First-principles data

Calculations on an O atom (bonded to 2 Ga and 1 Zn; 2.96 Å from the defect) at an O vacancy holding one H (charge -1; as H on metal; the missing O was bonded to 3 Ga; nearest metals Ga at 1.9 Å, Ga at 1.9 Å, Ga at 2.3 Å, Zn at 3.2 Å and Ga at 3.3 Å) in amorphous ternary oxide containing gallium and zinc in a mole ratio of 2 to 1 with HSE06 on r2SCAN geometries (remark: such values missed their lab check; a learned potential made the glass; metals trap two of the electrons, and in HSE06 such forms are almost never as stable as charge +1) yield a ¹⁷O NMR quadrupolar coupling parameter C_Q of 6.15 MHz.
With DFT-r2SCAN, we obtain for an O atom (bonded to 2 Ga and 1 Zn; 3.08 Å from the defect) at an O vacancy holding one H (charge -1; as H on metal; the missing O was bonded to 2 In and 2 Zn; nearest metals In at 1.7 Å, Zn at 1.8 Å, In at 2.1 Å, Zn at 2.3 Å and Ga at 3.4 Å) in low-density amorphous InGaZnO4 (5.24 g/cm³) (remark: such values missed their lab check; a learned potential made the glass; it may ionize in a larger cell; metals trap two of the electrons, and in HSE06 such forms are almost never as stable as charge +1) a ¹⁷O NMR quadrupolar coupling parameter C_Q of 5.23 MHz and a ηQ of 0.83.
With LAK on r2SCAN geometries, we obtain for an O atom (bonded to 2 In and 1 Ga; 3.79 Å from the defect) at interstitial H (charge -1; as a hydroxyl; nearest metals Ga at 2.4 Å, Ga at 2.4 Å, In at 2.6 Å, In at 2.6 Å and Ga at 3.0 Å) in amorphous phase of In-Ga-Zn-O with 1:3:2 cation stoichiometry (remark: such values missed their lab check; a learned potential made the glass; it may ionize in a larger cell; metals trap two of the electrons, and in HSE06 such forms are almost never as stable as charge +1) a ¹⁷O NMR quadrupolar coupling parameter C_Q of 4.04 MHz.
Calculations on an O atom (bonded to 1 In and 2 Zn; 2.71 Å from the defect) at an O vacancy holding two H (charge +2; as one H on metal and a hydroxyl; the missing O was bonded to 1 Ga and 3 Zn; nearest metals Zn at 1.8 Å, Zn at 1.9 Å, Zn at 2.1 Å, Ga at 2.4 Å and In at 3.4 Å) in amorphous phase of In-Ga-Zn-O with 1:2:1 cation stoichiometry with HSE06 on r2SCAN geometries (remark: such values missed their lab check; a learned potential made the glass) yield a ¹⁷O NMR quadrupolar coupling parameter C_Q of 4.31 MHz.
With LAK on r2SCAN geometries, we obtain for an O atom (bonded to 3 In and 1 Ga; 2.87 Å from the defect) at interstitial H (charge -1; as a hydroxyl; nearest metals Ga at 2.5 Å, In at 2.5 Å, Ga at 2.5 Å, Ga at 2.8 Å and In at 2.9 Å) in amorphous ternary oxide containing indium and gallium in a mole ratio of 1 to 5 (remark: such values missed their lab check; a learned potential made the glass; metals trap two of the electrons, and in HSE06 such forms are almost never as stable as charge +1) a ¹⁷O NMR quadrupolar coupling parameter C_Q of 2.67 MHz.
Calculations on an O atom (bonded to 3 In and 1 Zn; 2.61 Å from the defect) at interstitial H (charge -1; as H on metal; nearest metals Zn at 1.7 Å, Zn at 1.7 Å, In at 2.7 Å, In at 3.2 Å and Zn at 3.4 Å) in amorphous In-Ga-Zn oxide (In:Ga:Zn = 2:1:2) with HSE06 on r2SCAN geometries (remark: such values missed their lab check; a learned potential made the glass; usually not the lowest form at this charge) yield a ¹⁷O NMR quadrupolar coupling parameter C_Q of -2.36 MHz.
With DFT-r2SCAN, we obtain for an O atom (bonded to 1 In, 1 Ga and 1 Zn; 1.61 Å from the defect) at interstitial H (charge -1; as a hydroxyl; nearest metals Ga at 2.5 Å, In at 2.5 Å, In at 2.6 Å, In at 2.7 Å and Zn at 2.8 Å) in amorphous In-Ga-Zn oxide (In:Ga:Zn = 1:1:4) (remark: such values missed their lab check; a learned potential made the glass; it may ionize in a larger cell; metals trap two of the electrons, and in HSE06 such forms are almost never as stable as charge +1; includes a lasting rearrangement of the glass) a ¹⁷O NMR quadrupolar coupling parameter C_Q of 2.61 MHz and a ηQ of 0.68.
Calculations on an O atom (bonded to 4 Ga; to 3 Ga without the defect; 2.87 Å from the defect) at an O vacancy (charge +2; the missing O was bonded to 3 Ga; nearest metals Ga at 2.4 Å, Ga at 2.5 Å, Ga at 2.6 Å, Ga at 3.5 Å and Ga at 3.5 Å) in amorphous Ga2O3 with LAK on r2SCAN geometries (remark: such values missed their lab check; a learned potential made the glass; includes a lasting rearrangement of the glass) yield a ¹⁷O NMR quadrupolar coupling parameter C_Q of 2.67 MHz.
Calculations on an O atom (bonded to 2 In and 2 Zn; 3.64 Å from the defect) at an O vacancy holding one H (charge +1; as H on metal; the missing O was bonded to 2 In, 1 Ga and 1 Zn; nearest metals Zn at 1.8 Å, In at 2.0 Å, In at 2.1 Å, Ga at 2.8 Å and Ga at 3.5 Å) in amorphous phase of In-Ga-Zn-O with 3:1:2 cation stoichiometry with HSE06 on r2SCAN geometries (remark: such values missed their lab check; a learned potential made the glass) yield a ¹⁷O NMR quadrupolar coupling parameter C_Q of 2.63 MHz.
Calculations on an O atom (bonded to 2 In, 1 Ga and 1 Zn at 1.85 to 2.23 Å) in amorphous phase of In-Ga-Zn-O with 5:1:3 cation stoichiometry (undefected host, quenched structure no. 1) with DFT-r2SCAN (remark: such values missed their lab check; a learned potential made the glass) yield a ¹⁷O NMR quadrupolar coupling parameter C_Q of 2.97 MHz and a ηQ of 0.66.
Calculations on an O atom (bonded to 3 In and 1 Zn; 2.78 Å from the defect) at an O vacancy (charge 0; the missing O was bonded to 3 In and 1 Zn; nearest metals In at 1.8 Å, Zn at 2.4 Å, In at 2.6 Å, In at 2.7 Å and In at 3.0 Å) in amorphous ternary oxide containing indium and zinc in a mole ratio of 5 to 1 with DFT-r2SCAN (remark: such values missed their lab check; a learned potential made the glass; it may ionize in a larger cell) yield a ¹⁷O NMR quadrupolar coupling parameter C_Q of 3.98 MHz and a ηQ of 0.28.
Calculations on an O atom (bonded to 3 In; 3.91 Å from the defect) at interstitial H (charge +1; as a hydroxyl; nearest metals In at 2.5 Å, In at 2.5 Å, In at 2.6 Å, In at 2.7 Å and In at 2.8 Å) in amorphous In2O3 (a-In2O3) with HSE06 on r2SCAN geometries (remark: such values missed their lab check; a learned potential made the glass) yield a ¹⁷O NMR quadrupolar coupling parameter C_Q of 5.72 MHz.
With HSE06 on r2SCAN geometries, we obtain for an O atom (bonded to 4 Zn; 3.36 Å from the defect) at an O vacancy holding two H (charge +2; as one H on metal and a hydroxyl; the missing O was bonded to 1 Ga and 3 Zn; nearest metals Ga at 1.7 Å, Zn at 2.0 Å, Zn at 2.1 Å, Zn at 2.4 Å and Ga at 3.3 Å) in amorphous phase of In-Ga-Zn-O with 1:3:6 cation stoichiometry (remark: such values missed their lab check; a learned potential made the glass; includes a lasting rearrangement of the glass; the sign means little, as η is near 1) a ¹⁷O NMR quadrupolar coupling parameter C_Q of -1.71 MHz.
Calculations on an O atom (bonded to 4 In; 2.95 Å from the defect) at an O vacancy holding one H (charge -1; as H on metal; the missing O was bonded to 3 In and 1 Zn; nearest metals Zn at 1.6 Å, In at 2.1 Å, In at 2.2 Å, In at 3.6 Å and In at 3.7 Å) in amorphous phase of In-Ga-Zn-O with 4:1:1 cation stoichiometry with LAK on r2SCAN geometries (remark: such values missed their lab check; a learned potential made the glass; it may ionize in a larger cell; metals trap two of the electrons, and in HSE06 such forms are almost never as stable as charge +1; includes a lasting rearrangement of the glass) yield a ¹⁷O NMR quadrupolar coupling parameter C_Q of -1.65 MHz.
With HSE06 on r2SCAN geometries, we obtain for an O atom (neighbours Ga at 1.84 Å (which has 4 O), Zn at 1.94 Å (4 O), Zn at 1.94 Å (4 O); 2.58 Å from the defect) at an O vacancy holding one H (charge -1; as H on metal; the missing O was bonded to 1 In and 2 Zn; nearest metals Zn at 1.9 Å, Zn at 2.3 Å, Zn at 2.9 Å, In at 2.9 Å and Zn at 3.3 Å) in amorphous phase of In-Ga-Zn-O with 1:1:2 cation stoichiometry (remark: such values missed their lab check; a learned potential made the glass; it may ionize in a larger cell; metals trap two of the electrons, and in HSE06 such forms are almost never as stable as charge +1; includes a lasting rearrangement of the glass) a ¹⁷O NMR quadrupolar coupling parameter C_Q of 4.41 MHz and a ηQ of 0.52.
With HSE06 on r2SCAN geometries, we obtain for an O atom (bonded to 1 In and 2 Ga; 3.18 Å from the defect) at an O vacancy holding one H (charge -1; as H on metal; the missing O was bonded to 1 In and 2 Ga; nearest metals In at 1.5 Å, Ga at 1.7 Å, Ga at 2.7 Å, Ga at 3.5 Å and In at 3.7 Å) in amorphous ternary oxide containing indium and gallium in a mole ratio of 1 to 1 (remark: such values missed their lab check; a learned potential made the glass; metals trap two of the electrons, and in HSE06 such forms are almost never as stable as charge +1) a ¹⁷O NMR quadrupolar coupling parameter C_Q of 4.52 MHz.